formula; symmetry; system; functional; result
SrAu2Ga; C2/m; on the lattice of SrCu2Ga; r2SCAN; lowest optical phonon at the zone centre (negative if imaginary) 86.57 cm⁻¹
Ag2 F4 Zn1; I-4; -; HISS+SOC; lowest optical phonon at the zone centre (negative if imaginary) 34.67 cm⁻¹
F6 N1 O2 Pt1; Cmmm; at 4.5 GPa; r²SCAN+D3(BJ); lowest optical phonon at the zone centre (negative if imaginary) -103.7 cm⁻¹
potassium lanthanum sulfide; R-3m; -; PET-OMat-S (machine-learned potential); lowest optical phonon at the zone centre (negative if imaginary) 87.15 cm⁻¹
lanthanum(III) phosphate; I41/a; -; SevenNet-l3i5 (machine-learned potential); lowest optical phonon at the zone centre (negative if imaginary) 96.11 cm⁻¹
Al3 As1 In4 Sb6; R3m; -; PET-OMAD-S (machine-learned potential); lowest optical phonon at the zone centre (negative if imaginary) 22.62 cm⁻¹
Ag2 S1 Se3 Si1 Zn1; Cm; -2.4% biaxial strain in (100), no Poisson relaxation; HSE06; lowest optical phonon at the zone centre (negative if imaginary) 40.74 cm⁻¹
NaRuF6; R-3; -; r2SCAN; lowest optical phonon at the zone centre (negative if imaginary) 82.32 cm⁻¹
Ir1 Ru3 Sc2; R-3m; -; HSE06; lowest optical phonon at the zone centre (negative if imaginary) -35.11 cm⁻¹
Pd4Ga; Cmmm; on the lattice of Pd4Si; PET-OMat-S (machine-learned potential); lowest optical phonon at the zone centre (negative if imaginary) 111.1 cm⁻¹
Al1 Ru3 Ti2; P4/mmm; -; SevenNet-l3i5 (machine-learned potential); lowest optical phonon at the zone centre (negative if imaginary) 101.6 cm⁻¹
Ga2 In1 P3; I-4m2; +2.4% biaxial strain in (001), no Poisson relaxation; r2SCAN; lowest optical phonon at the zone centre (negative if imaginary) 79.28 cm⁻¹
As1 I1 Pb2; R3m; -; MACE-MPA-0 (machine-learned potential); lowest optical phonon at the zone centre (negative if imaginary) 41.83 cm⁻¹
Cu2 Ga2 S1 Se3; C2; -; PBEsol; lowest optical phonon at the zone centre (negative if imaginary) 65.15 cm⁻¹
Sc3 Y1 Zn4; P4/mmm; -; SevenNet-0 (machine-learned potential); lowest optical phonon at the zone centre (negative if imaginary) 60.02 cm⁻¹
Lu1 Nb1 O8 Si2; I-4; -; r2SCAN; "lowest optical phonon at the zone centre (negative if imaginary) 157.9 cm⁻¹; mean lattice thermal conductivity at 300 K 10.77 W/(m K); lattice thermal conductivity across the c axis at 300 K 12.62 W/(m K); lattice thermal conductivity along the c axis at 300 K 7.076 W/(m K); mean lattice thermal conductivity at 300 K with a single isotope of each element 10.79 W/(m K)"
Ir2CoNi; C2/m; +1.5% uniaxial strain along [100]; r2SCAN; lowest optical phonon at the zone centre (negative if imaginary) 107.2 cm⁻¹
Ni1 Sn2 Y1 Zn1; I-4m2; -; SevenNet-0 (machine-learned potential); lowest optical phonon at the zone centre (negative if imaginary) -66.32 cm⁻¹
LaTeF; R-3m; -; r2SCAN; "lowest optical phonon at the zone centre (negative if imaginary) 14.26 cm⁻¹; mean electronic relative permittivity 5.928; long-wavelength refractive index (mean over directions) 2.435"
Be1 Mg4 Se2 Te3; Imm2; -; HSE06; lowest optical phonon at the zone centre (negative if imaginary) 39.19 cm⁻¹
As2 La3 Te1; Immm; -; SevenNet-0 (machine-learned potential); lowest optical phonon at the zone centre (negative if imaginary) 57.33 cm⁻¹
Co1 Pd1 Zr4; P4/mmm; constrained to the Ti4CoPd lattice; PBEsol; lowest optical phonon at the zone centre (negative if imaginary) 98.72 cm⁻¹
F1 Sc1 Se1; P4/nmm; -; PBEsol; "lowest optical phonon at the zone centre (negative if imaginary) 125.6 cm⁻¹; mean lattice thermal conductivity at 300 K 4.153 W/(m K); lattice thermal conductivity across the c axis at 300 K 4.967 W/(m K); lattice thermal conductivity along the c axis at 300 K 2.526 W/(m K); mean lattice thermal conductivity at 300 K with a single isotope of each element 4.196 W/(m K)"
antiperovskite Ca3SnO; Pm-3m; +1.5% biaxial strain in the (110) plane; r2SCAN; lowest optical phonon at the zone centre (negative if imaginary) 91.35 cm⁻¹